| compound | system | theory | remark | transition level above valence band of Al0.25Ga0.75N (+1/0) [eV] | transition level above valence band of Al0.25Ga0.75N (0/-1) [eV] |
|---|---|---|---|---|---|
| Ga dangling bond (backed by three N) after O addition, near the Al2O3/Al0.25Ga0.75N(0001) interface | interface 1 (Al2O3 on Ga-polar Al0.25Ga0.75N(0001)), 0.8 Å into the Al0.25Ga0.75N | DFT-HSE06 | one site in one model; a lower structure may be missing; the passivant also bonds to other atoms; this method missed its lab check | 0.88 | 1.02 |